| Crystal | Case | Method | Remark | Result |
|---|---|---|---|---|
| densified vitreous SiO$_{2}$ | one Cl2 molecule, at the bottleneck of one simulation cell, within a ring of 9 Si and 9 O, centered 1.83 Å from the nearest atom of the unperturbed glass, shortest contact Cl···O 2.48 Å | PBE0-D3(BJ) on r2SCAN+rVV10 geometries | not checked against measurements; the glass is a bond-switching model; for the intact gas, which may also react with the glass | barrier to permeation (highest point of the easiest path through the glass, relative to the free gas) 3.93 eV; barrier to diffusion (highest point of the easiest path through the glass, relative to the lowest site) 2.95 eV |
| carbon-doped oxide (SiCOH) with two CH3 for every three Si (amorphous Si$_{27}$C$_{18}$O$_{45}$H$_{54}$ model) | one NO molecule, at the bottleneck of one simulation cell, centered 1.71 Å from the nearest atom of the unperturbed glass, shortest guest–host contact O···H 2.52 Å | r2SCAN+rVV10 | not checked against measurements; the glass is a bond-switching model; the search can miss sites where the gas takes an electron or reacts; what the saddle joins is unconfirmed; the top is approximate, as no saddle converged | barrier to permeation (highest point of the easiest path through the glass, relative to the free gas) 0.05 eV; barrier to diffusion (highest point of the easiest path through the glass, relative to the lowest site) 0.36 eV; zero-point correction to the barrier to permeation 0.03 eV |
| P-doped amorphous SiO2 (PSG) with eight Si atoms for every P atom (simulation cell Si$_{32}$P$_{4}$O$_{74}$) | one CO molecule | PBE0-D3(BJ) on r2SCAN+rVV10 geometries | not checked against measurements; the glass is a bond-switching model; in some cells what the saddle joins is unconfirmed, or the top is approximate, as no saddle converged | barrier to permeation (highest point of the easiest path through the glass, relative to the free gas, median over 5 cells) 0.78 eV; barrier to diffusion (highest point of the easiest path through the glass, relative to the lowest site, median over 5 cells) 1.10 eV |
| Si$_{30}$C$_{10}$O$_{55}$H$_{30}$ model of organosilicate glass (SiCOH) with a methyl-to-silicon ratio of 1:3 | one HF molecule, at the bottleneck of one simulation cell, centered 2.55 Å from the nearest atom of the unperturbed glass, shortest guest–host contact H···O 2.01 Å | rev-vdW-DF2 on r2SCAN+rVV10 geometries | not checked against measurements; the glass is a bond-switching model; a lower path may be missing | barrier to permeation (highest point of the easiest path through the glass, relative to the free gas) -0.12 eV; barrier to diffusion (highest point of the easiest path through the glass, relative to the lowest site) 0.41 eV |
| Si$_{22}$C$_{22}$O$_{33}$H$_{66}$ model of organosilicate glass (SiCOH) with a methyl-to-silicon ratio of 1 | one CH4 molecule, in the limiting constriction of one cell, whose centre lies 1.76 Å from the nearest atom of the undistorted network, shortest contact 2.08 Å for H···H | r2SCAN+rVV10 | not checked against measurements; the glass is a bond-switching model; the gas only turns or shifts at the saddle; a lower path may be missing; the top is approximate, as no saddle converged | barrier to permeation (highest point of the easiest path through the glass, relative to the free gas) 0.52 eV; barrier to diffusion (highest point of the easiest path through the glass, relative to the lowest site) 0.76 eV; zero-point correction to the barrier to permeation 0.08 eV |
| H-free amorphous silicon oxycarbide with 9 at.% C (Si$_{42}$C$_{10}$O$_{64}$ model) | one NO molecule, one simulation cell's bottleneck, Si6C1O5 ring, centered 1.6 Å from the closest atom of the pristine glass, closest contact O···O = 2.27 Å | rev-vdW-DF2 on r2SCAN+rVV10 geometries | not checked against measurements; the glass is a bond-switching model; the search can miss sites where the gas takes an electron or reacts | barrier to permeation (highest point of the easiest path through the glass, relative to the free gas) 2.15 eV; barrier to diffusion (highest point of the easiest path through the glass, relative to the lowest site) 2.47 eV |
| a-HfSiO$_{4}$ | one He atom, in the ring of 3 Hf, 2 Si and 5 O forming one cell's limiting constriction, whose centre lies 2.01 Å from the nearest atom of the undistorted network, shortest contact 2.28 Å for He···O | r2SCAN on r2SCAN+rVV10 geometries | not checked against measurements; a learned potential made the glass | barrier to permeation (highest point of the easiest path through the glass, relative to the free gas) 0.53 eV; barrier to diffusion (highest point of the easiest path through the glass, relative to the lowest site) 0.51 eV |
| SiOCN glass (H atomic fraction 11%, model stoichiometry Si$_{40}$O$_{40}$N$_{18}$C$_{10}$H$_{14}$) | one triplet O2 molecule | PBE0-D3(BJ) on r2SCAN+rVV10 geometries | not checked against measurements; the glass is a bond-switching model; the search can miss sites where the gas takes an electron or reacts; in some cells the barrier is only a lower bound for its path | barrier to permeation (highest point of the easiest path through the glass, relative to the free gas, median over 5 cells) 0.61 eV; barrier to diffusion (highest point of the easiest path through the glass, relative to the lowest site, median over 5 cells) 0.87 eV |
| non-crystalline SiCN hydrogenated to 39 at.% H (cell formula Si$_{36}$N$_{22}$C$_{28}$H$_{54}$) | one N2 molecule, at the bottleneck of one simulation cell, centered 1.78 Å from the nearest atom of the unperturbed glass, shortest guest–host contact N···H 2.41 Å | r2SCAN+rVV10 | not checked against measurements; the glass is a bond-switching model; the top is approximate, as no saddle converged | barrier to permeation (highest point of the easiest path through the glass, relative to the free gas) 0.12 eV; barrier to diffusion (highest point of the easiest path through the glass, relative to the lowest site) 0.37 eV; zero-point correction to the barrier to permeation 0.03 eV |
| a-Si$_{4}$O$_{5}$N$_{2}$ | one Ar atom, in the ring of 7 Si, 3 N and 4 O forming one cell's limiting constriction, whose centre lies 2.16 Å from the nearest atom of the undistorted network, shortest contact 2.50 Å for Ar···O | r2SCAN+rVV10 | not checked against measurements; a learned potential made the glass | barrier to permeation (highest point of the easiest path through the glass, relative to the free gas) 2.52 eV; barrier to diffusion (highest point of the easiest path through the glass, relative to the lowest site) 2.55 eV; zero-point correction to the barrier to permeation 0.03 eV |
| a-Si:H with 10 at.% H (H$_{12}$Si$_{108}$ model) | one NH3 molecule, in the limiting constriction of one cell, whose centre lies 1.72 Å from the nearest atom of the undistorted network, shortest contact 1.70 Å for H···H | r2SCAN+rVV10 | not checked against measurements; a learned potential made the glass; for the intact gas, which may also react with the glass; what the saddle joins is unconfirmed; a lower path may be missing; the top is approximate, as no saddle converged | barrier to permeation (highest point of the easiest path through the glass, relative to the free gas) 1.55 eV; barrier to diffusion (highest point of the easiest path through the glass, relative to the lowest site) 1.70 eV; zero-point correction to the barrier to permeation 0.09 eV |
| amorphous silicon nitride with 20 at.% incorporated H (SiN:H, simulated as Si$_{44}$N$_{62}$H$_{26}$) | one Ne atom | r2SCAN+rVV10 | not checked against measurements; the glass is a bond-switching model; in some cells the barrier is only a lower bound for its path, or the top is approximate, as no saddle converged | barrier to permeation (highest point of the easiest path through the glass, relative to the free gas, median over 5 cells) 1.14 eV; barrier to permeation with zero-point energy (highest point of the easiest path through the glass, relative to the free gas, median over 5 cells) 1.18 eV; barrier to diffusion (highest point of the easiest path through the glass, relative to the lowest site, median over 5 cells) 1.13 eV; barrier to diffusion with zero-point energy (highest point of the easiest path through the glass, relative to the lowest site, median over 5 cells) 1.15 eV |